Computed values

r2SCAN+U run on triclinic NaCa3CeV3O13 (P-1, #2) finished: volume = 13.5 Å³/atom
r2SCAN+rVV10 run on rhombohedral WTeSe (R3m, #160) finished: volume = 23.1 Å³/atom
r2SCAN+rVV10 run on SnGe2S6 (Fdd2) finished: volume = 26.5 Å³/atom
r2SCAN run on NiBeP (F-43m) finished: volume = 11.2 Å³/atom